Computed values

formula; space group; system; theory; remark; result
p(2×2) asymmetric-dimer reconstruction of clean Si(100); -; I atom (bonded to Ti) of intact adsorbed TiI4, coverage 0.85 per nm²; r²SCAN on r²SCAN+rVV10 geometries; at best metastable, as a reacted form is lower; I Bader charge (ground state) -0.53 e
NiAl; No. 221; point defect I_i, another low site, I takes a site of Al and pushes that atom out, I next to 8 Ni and 7 Al, one Al atom moved from its own site to a site of Ni, host Ni displaced off the lattice sites, 0.19 Å from the nearest ideal Al site; DFT-r2SCAN; -; "partial charge on iodine from Bader analysis -0.33 e; Bader atomic volume of iodine 19.8 Å^3"